In2Se5S (space group P1, #1) was studied in rVV10, where its volume equals 28.8 Å³ per atom.
Within LAK, the calcium palladium copper germanide CaPdCuGe2 (space group I-4m2, #119) is found to have a volume of 18.9 Å³ per atom.
Within HISS, Zr3BN (space group R-3, #148) is found to have a volume of 15.5 Å³ per atom.
the zinc mercury selenide ZnHg3Se4 (space group Amm2, #38) was studied in Stillinger-Weber (force field), where its volume equals 28.9 Å³ per atom.